GGA-PBEsol predicts that diffusion of the pair of substitutional S and a vacancy on Al sites along the Σ5 (310)[001] symmetric tilt grain boundary in θ-CuAl2 (remark: not checked against measurements) has a segregation energy of the defect from the CuAl₂ lattice interior (negative = trapped at the boundary) of -1.54 eV.